{"formula": "cubic perovskite PbZrO3", "xc": "PBEsol", "enthalpy of formation [eV atom⁻¹]": -2.52}
{"formula": "yttrium scandium indium nitride (YSc2In2N5)", "sg": "Immm", "case": "(100) biaxial strain, ε = +1%", "xc": "MACE-MPA-0 (machine-learned potential)", "mean atomic volume [Å^3/atom]": 13.0}
{"formula": "tin platinum sulfide (SnPtS4)", "sg": "P3m1", "case": "uniaxial [11-20] strain of -2.4%, laterally clamped", "xc": "PBE", "remark": "doubtful: the k-points may have missed a band edge, or a crossing of bands", "theoretical min. direct gap [eV]": 1.473}
{"formula": "zirconium tungsten hafnium carbide (ZrWHfC3)", "sg": "P3m1", "xc": "PBEsol", "mean atomic volume [Å^3/atom]": 11.6}
{"formula": "iridium platinum silicide (IrPtSi2)", "sg": "Pmc21", "xc": "PET-OMat-S (machine-learned potential)", "mean atomic volume [Å^3/atom]": 14.9}
{"formula": "gamma′-Fe3PdN", "case": "+3% biaxial (001) strain at constant perpendicular cell length", "xc": "MACE-MPA-0 (machine-learned potential)", "ΔE vs. the undeformed cell [meV atom⁻¹]": 19.64, "mean in-plane stress σ∥ (positive = tensile) [GPa]": 8.850}
{"formula": "ordered Mg0.375Zn0.625O", "sg": "Pm", "case": "uniaxial [001] strain of +1%", "xc": "MACE-MPA-0 (machine-learned potential)", "mean atomic volume [Å^3/atom]": 12.3}
{"formula": "ordered In0.5Ga0.5N", "sg": "Pmn21", "case": "(001) biaxial strain, ε = +2%", "xc": "GFN1-xTB (tight binding)", "ΔE vs. the undeformed cell [meV atom⁻¹]": 6.286, "mean in-plane stress σ∥ (positive = tensile) [GPa]": 3.272}
{"formula": "Cu2MgSiS4", "sg": "P-3m1", "xc": "r2SCAN", "remark": "doubtful: it includes the strain energy of another functional's geometry", "enthalpy of formation [eV atom⁻¹]": -0.45}
{"formula": "Li2NbAsO6", "sg": "R3", "xc": "MACE-MPA-0 (machine-learned potential)", "remark": "without LO-TO splitting", "highest-frequency Γ mode without LO–TO splitting [cm^-1]": 689}
{"formula": "ordered Sn0.25Si0.75", "sg": "C2", "case": "at the lattice parameters of GeSi3", "xc": "r2SCAN", "density of states within about 0.2 eV of the Fermi energy [states/eV per atom]": 0.143}
{"formula": "MoSSe", "case": "isolated sheet", "xc": "PBE", "remark": "doubtful", "EA [eV]": 3.66}